compound  case  method  remark  combined formation (lowest) and long-range migration energy, E_f + Eb, in the +2 charge state [eV]
oxygen vacancy (V_O) in low-density amorphous InGaZnO₄ (ρ = 4.75 g/cm³)  168-atom sample no. 7, Fermi level at the conduction band minimum, against ½O2  HISS  a learned potential made the glass; not checked against measurements  5.35